Ni3Si4 (R-3m), (11-20) surface, 9.0 Å film by BLYP (remark: doubtful: it includes the strain energy of another functional's geometry) → surface energy 1.2 J/m²
(101)-oriented scheelite calcium wolframate surface, 9.5 Å thick layer by WC → ionization energy 6.0 eV
Li2CoCrO4 (P2/m), substitutional Fe on the Co site, 1 out of 8 by hybrid DFT (HSE06) → calculated largest gap near E_F 2.967 eV, calculated energy gap between occupied and unoccupied states 2.967 eV, total spin moment m_s of the cell 5 μB, largest local magnetic moment (spin contribution) 4.159 μB
Al4N2PAs (P3m1), (11-20) surface, 7.0 Å film by HLE17 → electron affinity (EA) 4.2 eV
Co3Ga2Ge2 (Immm) by SevenNet-l3i5 (machine-learned potential) → K_0 135 GPa
Ca2PbSnO6 (P21/c) by DFT (PBEsol) → CBM effective mass 0.47 m_e
Mg3Sc6O (R-3m), neutral Mg-on-Sc antisite (site 1 of 2), 40-atom cell, from the pure elements by DFT (PBEsol) → E_form 0.5 eV
8H-carborundum, substitutional Se on the C site (site 4 of 4), 12.5% Se-doped by DFT (r2SCAN) (remark: doubtful) → total spin moment m_s of the cell 0.151 μB, largest local magnetic moment (spin contribution) 0.131 μB